Computed values

* baddeleyite-type NbNO, (001) plane strained biaxially by +1.5%: DFT-PBE mean electron effective mass 1.11 electron masses
* Ba₂SrTi₃O₉ (Cmmm): DFT-PBEsol mean electron effective mass 0.56 electron masses
* In₂Ga₃AlN₆ (P3m1): RPBE mean electron effective mass 0.13 electron masses
* Ti3SnC4 (P-43m): DFT (LDA) mean electron effective mass 0.88 electron masses
* Ga₁₀P₈SbAs (Pm): PBE+D3 mean electron effective mass 0.09 electron masses
* WMoS₄ (C2/m): GFN1-xTB (tight binding) mean electron effective mass 0.78 electron masses
* InBN₂ (P3m1): DFT-PBE mean electron effective mass 0.18 electron masses
* Sn6SiO8 (P63mc), -2.4% biaxial strain in the (0001) plane: mBJ mean electron effective mass 0.37 electron masses
* LaScHf₂O₇ (C2): optB88-vdW mean electron effective mass 0.53 electron masses
* KLaZr₂O₆ (Pmm2): DFT-PBEsol (remark: doubtful) mean electron effective mass 0.69 electron masses
* LuScTa₂O₈ (P2): mBJ mean electron effective mass 2.04 electron masses
* GeSi₃O₈ (P3), uniaxial [0001] strain of +1.6%: PBE+D3(BJ) mean electron effective mass 0.62 electron masses